Simulation summary

SnPt2ReS8 (Cm, no. 8) by rVV10 → net spin moment 0.05 μB per atom
BaNiCrF7 (C2, no. 5) by r²SCAN → largest on-site spin moment 2.850 μB